| Formula | Case | Theory | Remark | Result |
|---|---|---|---|---|
| V_Si near the interface of SiO₂ on a strain-relaxed Si₀.₂₅Ge₀.₇₅(001) substrate | a-SiO₂ side, 0.2 Å from interface 1, local coordination 2 O + 2 Si | hybrid DFT (HSE06) | one site in one model; one charge is only metastable; the defect moves or rebonds away from this site; includes a wider rearrangement of the stack; this method missed its lab check; includes rebonding | vertical CTL from q = -1 to q = 0 with respect to the Si₀.₂₅Ge₀.₇₅ VBM -0.06 eV; relaxation energy after the vertical transition from charge -1 to 0 1.03 eV; ΔQ (0/-1) 23.2 amu^½ Å |
| wurtzite GaN co-doped with Be (4.17% of cation sites) and Si (4.17% of cation sites) | zero stress, single Ga₄₄Be₂Si₂N₄₈ SQS, monodomain state | DFT (r2SCAN) | not checked against measurements | stiffness matrix element C11 367 GPa; stiffness matrix element C12 131 GPa; stiffness matrix element C13 94 GPa; stiffness matrix element C33 403 GPa; stiffness matrix element C44 100 GPa |
| antipolar orthorhombic (Pbca) HfO2 with Y on 12.5% of the cation sites and compensating vacancies on 3.12% of the O sites | clamped to the polar phase's (001) plane at 0% biaxial strain, in its own lowest orientation, one quasi-random Hf28Y4O62 cell | DFT (r2SCAN) | not checked against measurements | shortest axis of the pseudocubic unit cell 5.069 Å; intermediate pseudocubic lattice parameter 5.116 Å; longest pseudocubic axis 5.261 Å |
| a free-standing (100) film of 2 cation layers cut from α-PbO2-type (Pbcn) SnO2 | indexed on a 4.7 × 5.7 × 5.2 Å cell, bare | r2SCAN+rVV10 | not checked against measurements | surface stress σ_s parallel to the 5.23 Å side of the cell (+ tensile, − compressive) -3.19 N/m; tension-positive surface stress at right angles to the cell's 5.23 Å side -1.08 N/m; absolute off-diagonal component of the surface stress tensor, with one axis along the 5.23 Å cell edge 0.00 N/m |
| the reaction CoCp(CO)2(g) + 1/2 CH3OH(g) → Co(s) + CpH(g) + 1/2 HCHO(g) + 2 CO(g) | - | ωB97M-V with measured sublimation enthalpies | this method missed its lab check | reaction enthalpy at 298 K 0.37 eV |
| a 6-layer stack of BN in Ab Bc Ca Ab Ca Bc stacking | sites lettered from the bottom, anions in capitals | r2SCAN+rVV10 | - | distance between neighboring atomic planes at the interface of layers 1 and 2 from the bottom 3.277 Å; distance between neighboring atomic planes at the interface of layers 2 and 3 from the bottom 3.263 Å; distance between neighboring atomic planes at the interface of layers 3 and 4 from the bottom 3.260 Å; distance between neighboring atomic planes at the interface of layers 4 and 5 from the bottom 3.263 Å; distance between neighboring atomic planes at the interface of layers 5 and 6 from the bottom 3.277 Å |
| bare tetragonal SrTiO3(001), SrO-ended | ordered monolayer of the carboxylic acid C13H26O2 (R-COOH → RCOO* + H*, R = dodecyl, H* on a surface anion), coverage 4.95 molecules nm⁻², 3 per surface cell | r2SCAN+rVV10 on rev-vdW-DF2 geometries | this kind of calculation missed its lab check; such changes were mostly too negative; includes a rearrangement of the surface | ΔWF upon coating (vacuum-level offset, band bending not included) 2.17 eV |
| As vacancy near the HfO₂/In-terminated InAs(001) interface | site 5.0 Å inside InAs from interface 1, where the upper (001) face of InAs, terminated by cations, meets HfO₂, with 4 In nearest neighbours | hybrid DFT (HSE06) | one site in one model; one charge is only metastable; this method missed its lab check | (+3/+2) charge transition level above the VBM of InAs 0.34 eV; E_c − E(+3/+2), InAs -0.10 eV; thermodynamic charge-state transition energy (+3/+2) measured from the valence band top of amorphous HfO₂ 2.86 eV; separation between the amorphous HfO₂ conduction-band edge and the +3/+2 trap level, E_C − E_t 2.69 eV; (+2/+1) charge transition level above the VBM of InAs -0.28 eV; E_c − E(+2/+1), InAs 0.52 eV |